First-principles data

We ran hybrid DFT (HSE06) on substitutional Ni on the Cd site in hexagonal CdSe and found that its distance between Ni and its nearest neighbor Se in the 0 charge state is 2.45 angstrom and its Δr(Ni) from the lattice site, q = 0 is 0.10 angstrom.